First-principles data

| Crystal | Symmetry | Functional | Result |
|---|---|---|---|
| Cd1 F6 K1 Zn1 | P312 | DFT-HSE06 | largest magnitude of the magnetisation integrated over one Zn-centred atomic sphere 0.28 Bohr magnetons; largest magnitude of the magnetisation integrated over one F-centred atomic sphere 0.12 Bohr magnetons |
| La8Ir3Au3N | R-3m | DFT-r2SCAN | EFG tensor eigenvalue V<sub>zz</sub> for Ir 5.08 ×10²¹ V/m²; asymmetry parameter of the electric field gradient at Ir 0.35; magnitude of C<sub>Q</sub>(Ir) 100 MHz; highest ν<sub>NQR</sub>(Ir) 51.1 MHz; EFG tensor eigenvalue V<sub>zz</sub> for Au -7.27 ×10²¹ V/m²; asymmetry parameter of the electric field gradient at Au 0.91 |